We ran DFT (r2SCAN) on tetragonal SnHgZn2S4 (I-42m, #121) (under biaxial strain of -2% in the (001) plane) and found that its computed energy band gap is 1.30 eV. We ran hybrid DFT (HSE06) on tetragonal CuAgAs2N4 (I-4, #82) and found that its computed energy band gap is 1.41 eV. When orthorhombic PbCO3 (Pmmn, #59) is calculated with revTPSS, the computed energy band gap is 3.28 eV. When PbCO3 (Pnma) is measured, the band gap is 4.4 eV. We ran PBEsol+DMFT on orthorhombic MoIr2Co (Ama2, #40) (+2% uniaxial deformation along [100]) and found that its computed energy band gap is 0.00 eV. When monoclinic S (C2/c, #15) (under biaxial strain of -1.5% in the (100) plane) is calculated with vdW-DF-C09, the computed energy band gap is 2.09 eV. In the lab, unstrained S (orthorhombic, Fddd) shows a band gap of 2.6 eV. We ran DFT (LDA) on orthorhombic Pt10PbSi (Pmmm, #47) and found that its computed energy band gap is 0.00 eV. We ran LDA (VWN) on tetragonal RhAl2Cu2 (P4/m, #83) (under biaxial strain of -1.5% in the (001) plane) and found that its computed energy band gap is 0.00 eV. We ran hybrid DFT (HSE06) on tetragonal Cs2SnCl3Br (I4mm, #107) and found that its computed energy band gap is 2.18 eV. When tetragonal Ca7Sb3O2 (I4/mmm, #139) is calculated with hybrid DFT (HSE06), the computed energy band gap is 0.00 eV. When tetragonal CoPtNiGa (P4/nmm, #129) is calculated with DFT (PBEsol), the computed energy band gap is 0.00 eV. When rhombohedral CIn4Cl6O (R3m, #160) is calculated with SCAN0, the computed energy band gap is 3.69 eV. We ran DFT (r2SCAN) on tetragonal HfTaO4 (P4/nmm, #129) (at a pressure of 5 GPa) and found that its computed energy band gap is 0.00 eV. When orthorhombic ordered In0.25Ga0.75P0.25Sb0.75 (Amm2, #38) (under biaxial strain of +1.5% in the (100) plane) is calculated with DFT (r2SCAN) (remark: doubtful: the gap is so narrow that the bands may be crossed or inverted), the computed energy band gap is 0.07 eV. When monoclinic Fe9CoPt2 (C2/m, #12) (under biaxial strain of +4.5% in the (001) plane) is calculated with DFT (PBEsol), the computed energy band gap is 0.00 eV. When triclinic C5H10N2O7P2 (P-1, #2) (at a pressure of 2 GPa) is calculated with r²SCAN+D3(BJ), the computed energy band gap is 5.07 eV. When Cd5Hg2STe6 (Cm) (+2.4% biaxial strain in the (001) plane) is calculated with GW (G0W0 from r²SCAN), the computed energy band gap is 0.85 eV.